Simulation summary

formula  space group  system  theory  result
Co5V4As5  No. 82  -  DFT-r2SCAN  highest lattice vibrational frequency 380 cm⁻¹; frequency of the uppermost LO branch as q → 0 380 cm⁻¹; centroid of the phonon DOS 240 cm⁻¹; Debye temperature Θ_D based on the mean phonon frequency ⟨ω⟩ 460 K; max. phononic bandgap width 0 cm⁻¹; zero-point vibrational energy 44.6 meV/atom
K3Cu3P2  R-3m  at 300 K  DFT-r2SCAN  phonon frequency below which 50% of the heat is carried 40 cm⁻¹; phonon frequency below which 90% of the heat is carried 113 cm⁻¹
HoNaS2  No. 166  hole carriers  DFT-HSE06  Seebeck coefficient (1e+18 cm⁻³ doping, 900 K) 761 uV/K; Seebeck coefficient (1e+19 cm⁻³ doping, 900 K) 563 uV/K; Seebeck coefficient (1e+20 cm⁻³ doping, 900 K) 366 uV/K; Seebeck coefficient (1e+21 cm⁻³ doping, 900 K) 182 uV/K
ordered Ge0.5Si0.5O2  No. 152  evaluated at temperature T = 300 K  DFT-r2SCAN  v_median of heat carriers along the axis of smallest κ 2.1 km/s; median lifetime of heat-carrying phonons along the direction of lowest thermal conductivity 14 ps